DFT results

Task: estimate the revTPSS result for a freestanding sheet of Re3Te2Se2Br.
Answer: ionization potential 5.97 eV

Task: estimate the PBEsol result for a freestanding sheet of gallium(II) sulfide (GaS).
Answer: ionization potential 6.31 eV

Task: estimate the r²SCAN+rVV10 result for a freestanding sheet of Mo2S3Se.
Answer: ionization potential 5.97 eV

Q: What does HSE06 give for a sheet of CdTiCl6 (+0.8% biaxial strain in its plane)?
A: The ionization potential is 8.74 eV.

Q: What does HSE06 give for a sheet of SnSSe?
A: The ionization potential is 6.62 eV.

Task: estimate the PBE result for a freestanding sheet of Ge4Te3S.
Answer: ionization potential 4.34 eV

Q: What does PBE0 give for a freestanding sheet of lead monoxide (PbO) (+1.5% in-plane biaxial strain)?
A: The ionization potential is 5.42 eV.

Task: estimate the RPBE result for a sheet of Y2Sb4Te9.
Answer: ionization potential 4.96 eV

Task: estimate the r2SCAN result for a freestanding sheet of germanium monosulfide (GeS).
Answer: ionization potential 4.74 eV

Q: What does PBE give for a freestanding sheet of PbBrI (remark: doubtful)?
A: The ionization potential is 6.86 eV.

Q: What does PBE give for a freestanding sheet of GeSb2SeTe3 (-1% uniaxial strain along the shortest lattice vector) (remark: doubtful: the k-points may have missed a band edge, or a crossing of bands)?
A: The ionization potential is 4.89 eV.

Q: What does rSCAN give for a freestanding sheet of GaIn2Te3?
A: The ionization potential is 5.65 eV.

Task: estimate the PBEsol result for a freestanding sheet of stannic oxide (SnO2) (in-plane uniaxial ε = -1%, ⊥ shortest lattice translation).
Answer: ionization potential 8.44 eV

Task: estimate the r2SCAN result for a sheet of In2SeS (remark: doubtful).
Answer: ionization potential 6.49 eV

Q: What does r²SCAN+rVV10 give for a freestanding sheet of zirconium(IV) sulfide (ZrS2) (+4% uniaxial strain along the shortest lattice vector)?
A: The ionization potential is 6.78 eV.

Q: What does PBE+SOC give for a freestanding sheet of CdSnO2 (remark: doubtful)?
A: The ionization potential is 3.50 eV.